La2Ni2Sn in P4/mbm, #127 was studied in HSE12, where its density of states within about 0.4 eV of the Fermi energy equals 0.408 states/eV per atom. Within HSE12, an AgMnSe2(11-20) slab in P-3m1, #164 (film thickness 5.6 Å) is found to have a net magnetic moment μ of 1.00 Bohr magnetons per atom. Within PBEsol+DMFT, neutral antisite Hf on the Mn sublattice (HfMn) in MgMnHfSe4 in Imma, #74 (28-atom host supercell) is found to have a long-time d-shell moment in the paramagnet (maximum over sites) of 4.437 Bohr magnetons and a maximum equal-time d-shell moment of 4.484 Bohr magnetons. Within PET-MAD-S 1.6 (machine-learned potential), BeZnGe2As4 in I-4, #82 is found to have an elastic stiffness coefficient c44 of 57.11 GPa, a VRH Poisson's ratio of 0.229, a longitudinal sound velocity v_l (polycrystalline) of 5.011 km s⁻¹, a v_t (polycrystal) of 2.971 km s⁻¹ and a θ_D^el of 353.8 K. The (100) surface of B19 TiAu in Pmma (13.8 Å film) was studied in AM05, where its net magnetic moment μ equals 0.42 Bohr magnetons per atom. Ge6Si5C in Cm was studied in MS-PBEl, where its density of states within about 0.4 eV of the Fermi energy equals 0.065 states/eV per atom. A neutral Cd-on-Zn antisite (next to 4 S) in Cd4Zn2S5Te in P3m1 (36-atom cell) was studied in HSE06, where its calculated largest energy gap near the Fermi level equals 1.190 eV and its calculated occupied-unoccupied gap equals 1.190 eV. Within rMS-RPBEl, Sc3AgAu2Al3 in P31c (remark: doubtful: it includes the strain energy of another functional's geometry) is found to have a ΔE_mix vs. P-62c ScAuAl and P-62c ScAgAl of 5.469 meV/atom. Ag substituting for Si (next to 3 Co and 6 Ti) in TiCoSi in P-62m (1 in 9) was studied in HSE06, where its substitution energy E_sub equals 4.16 eV. Within HSEsol, a neutral O interstitial in SnSi5C6 in Pmm2 (48-atom cell) is found to have a calculated largest energy gap near the Fermi level of 1.504 eV and a calculated occupied-unoccupied gap of 1.504 eV. HfNiAl in P-62m, #189 was studied in r2SCAN, where its mean atomic volume equals 15.4 Å^3/atom. Within N12-SX, a Ti3Pt2NiGe3(11-20) slab in P3m1, #156 (film thickness 6.2 Å) is found to have a calculated band-gap energy of 0.00 eV. A (110) film of Y2ZnIn (about 10 Å thick, with Sn for the outermost In) was studied in PBEsol, where its work function φ equals 3.67 eV. Within HSE06, SrYGa4 in I-4m2, #119 is found to have a calculated band-gap energy of 0.00 eV. Pt substituting for Rh in YRh4Ge2 in P42/mnm (1 in 16) was studied in PBEsol, where its density of states within about 0.4 eV of the Fermi energy equals 0.656 states/eV per atom. Sc4In3N7 in Imm2, #44 was studied in optB88-vdW, where its calculated largest energy gap near the Fermi level equals 1.106 eV and its calculated occupied-unoccupied gap equals 1.106 eV. Within r2SCAN, a Ba2PdCuP2(11-20) slab in P-6m2, #187 (film thickness 6.2 Å) is found to have a work function φ of 2.97 eV. Within HSE06, the (11-20) surface of Li2CaAg2As2 in R-3m (11.0 Å film) is found to have a valence band maximum below the vacuum level of 4.49 eV. Within r2SCAN, N-site O (ON) (5-fold site) in K2BC3N3 in Fdd2, #43 (1 of 12 replaced) is found to have a substitution energy E_sub of -0.70 eV. Within HSE06, the (010) surface of Fe2Pt3Al in Cmmm (11.7 Å film) is found to have a work function φ of 4.72 eV. P substituting for Se (6-fold site) in Ba3MgY3Se8 in R-3m (1 in 16) was studied in HSE06, where its substitution energy E_sub equals 0.66 eV. Ga-site Al (AlGa) (site 2 of 2) in In2GaN3 in R3, #146 (1 of 8 replaced) was studied in HSE06, where its calculated largest energy gap near the Fermi level equals 1.305 eV and its calculated occupied-unoccupied gap equals 1.305 eV. The (100) surface of Au2Al in Pnma (6.8 Å film) was studied in SOGGA, where its work function φ equals 4.60 eV. Within HSE06, a Rb3OI(11-20) slab in P63/mmc, #194 (film thickness 7.7 Å) is found to have a valence band maximum below the vacuum level of 2.92 eV.